Calculated properties

Formula	Case	Theory	Remark	Quadrupole coupling C_Q of ⁶⁷Zn [MHz]
amorphous In-Ga-Zn oxide (In:Ga:Zn = 4:2:3)	Zn atom (bonded to 4 O; 3.42 Å from the defect) at interstitial H (charge -1; as H on metal; nearest metals In at 1.8 Å, Zn at 2.3 Å, In at 2.8 Å, Zn at 3.0 Å and Zn at 3.1 Å)	LAK on r2SCAN geometries	such values missed their lab check; a learned potential made the glass; usually not the lowest form at this charge	28.4